Calculated properties

Q: What does HSE give for orthorhombic HfZrTaNbSn₂ (No. 40)?
A: The calculated band gap is 0.00 eV.

Q: What does GGA-PBEsol give for Ta2Mn3Co (R-3m)?
A: The density of states within about 0.2 eV of the Fermi level is 1.099 states/eV per atom.

Q: What does SCAN+rVV10 give for tetragonal MgCoAgIn (No. 111) (remark: doubtful: it includes the strain energy of another functional's geometry)?
A: The formation energy is -0.10 eV per atom.

Task: estimate the BLYP result for monoclinic La₃YAu₄Si₄ (No. 12) (remark: doubtful: it includes the strain energy of another functional's geometry).
Answer: formation energy -0.77 eV per atom

Task: estimate the GGA-PBEsol result for tetragonal Sr₂LuRuO₆ (No. 123) (remark: not the ground state; doubtful).
Answer: spin polarisation near the Fermi level 47.89 %

Q: What does TPSS give for trigonal Pb₃Ag₂Zn₂P₄ (No. 164)?
A: The density of states within about 0.4 eV of the Fermi level is 0.174 states/eV per atom.

Q: What does optPBE-vdW give for orthorhombic InAl₄AsSb₄ (No. 44)?
A: The electron effective mass is 0.07 electron masses.

Q: What does GGA-PBEsol give for cubic ScHfGa₄ (No. 216)?
A: The bulk modulus is 111 GPa.

Q: What does HSE03 give for cubic palladium diphosphide (PdP₂) (No. 205) (same cell size and shape as NiP₂)?
A: The calculated smallest direct gap is 1.448 eV.

Q: What does r²SCAN give for orthorhombic Ta₃W₃Ti₂ (No. 71) (at a pressure of 16 GPa)?
A: The longest distance from Ti to its first shell of neighbours is 3.215 Å and the change in volume is -6.579 %.

Q: What does GGA-PBEsol give for tetragonal VCo₂Al (No. 123)?
A: The formation energy is -0.39 eV per atom.

Task: estimate the PBEsol+DMFT result for β-molybdenum digermanide (uniaxially strained by -0.8% along [110]).
Answer: largest lasting moment of a d shell in the paramagnet 0.070 μB, largest instantaneous moment of a d shell 1.711 μB and mass enhancement of the quasiparticles 1.069

Q: What does GGA-PBEsol give for BaMgZn5P2 (P4/mmm)?
A: The formation energy is -0.30 eV per atom.

Task: estimate the PET-OMat-S (machine-learned potential) result for tetragonal Cs₂InCl₅ (No. 123).
Answer: volume 38.2 Å³ per atom

Q: What does GGA-PBEsol give for trigonal Hg₇Ag₂ (No. 162) (remark: without LO-TO splitting)?
A: The highest zone-center phonon is 93 cm⁻¹.

Q: What does GGA-PBEsol give for trigonal Ta₃Mo₂CN₄ (No. 156)?
A: The formation energy is -0.90 eV per atom.

Task: estimate the BEEF-vdW result for TaPt2Ni (I4/mmm).
Answer: density of states within about 0.2 eV of the Fermi level 0.441 states/eV per atom and mean Fermi velocity 4.584 10⁵ m/s

Q: What does r²SCAN give for cubic Zn₆MnO₈ (No. 225)?
A: The volume is 10.2 Å³ per atom.

Task: estimate the SCAN+rVV10 result for monoclinic YWN₃ (No. 11).
Answer: volume 15.4 Å³ per atom

Task: estimate the r²SCAN result for rhombohedral KScIn₂Br₆ (No. 146) (R3 configuration, 80% heteroatomic pairs) (remark: doubtful: a label or description may not fit the structure that was computed).
Answer: calculated band gap 2.68 eV

Task: estimate the rev-vdW-DF2 result for trigonal silicon(IV) selenide (SiSe₂) (No. 164).
Answer: energy relative to the P21/c structure 70.10 meV/atom

Q: What does r²SCAN give for Cr4NiGaC2 (P-6m2)?
A: The volume is 10.6 Å³ per atom.

Task: estimate the rVV10 result for rock-salt thorium nitride (No. 225).
Answer: elastic constant C44 74.67 GPa, Poisson's ratio (Hill average) 0.285, longitudinal speed of sound in a polycrystal 5.016 km/s, transverse speed of sound in a polycrystal 2.750 km/s and elastic Debye temperature 349.4 K
Experimentally, it has a Debye temperature of 284 K (calorimetric).

Q: What does GGA-PBEsol give for fcc cobalt metal (uniaxially strained by -2% along [001])?
A: The magnetic moment is 1.63 μB per atom.
As measured, unstrained Co (fcc, Fm-3m) has a saturation moment per atom of 1.7 μB (bulk phase value).